CaLa2Sn5 (Cmcm) by DFT (r2SCAN) -> ε_2 at 3 eV excluding the intraband (Drude) term 16, ε_2 at 5 eV excluding the intraband (Drude) term 7.5
BaCuSn2 (No. 63) by DFT (r2SCAN) -> ε_2 at 0.5 eV excluding the intraband (Drude) term 14, ε_2 at 0.75 eV excluding the intraband (Drude) term 25, ε_2 at 1 eV excluding the intraband (Drude) term 20, ε_2 at 1.25 eV excluding the intraband (Drude) term 15, ε_2 at 1.5 eV excluding the intraband (Drude) term 14, ε_2 at 2 eV excluding the intraband (Drude) term 21
ScTiNi2H6 (No. 38) by DFT (r2SCAN) -> ε_2 at 0.5 eV excluding the intraband (Drude) term 36, ε_2 at 0.75 eV excluding the intraband (Drude) term 24, ε_2 at 1 eV excluding the intraband (Drude) term 15, ε_2 at 1.25 eV excluding the intraband (Drude) term 13, ε_2 at 1.5 eV excluding the intraband (Drude) term 12, ε_2 at 2 eV excluding the intraband (Drude) term 11
Tb3SiBr3 (No. 214) by r2SCAN+rVV10 -> ε_2 at 3 eV excluding the intraband (Drude) term 3.2, ε_2 at 5 eV excluding the intraband (Drude) term 3.4